Calculated properties

r²SCAN predicts that L12-ordered CoPd3 has a volume of 14.2 Å³ per atom.
r²SCAN gives Nb3C2N (P-3m1, No. 164) a volume of 11.1 Å³ per atom.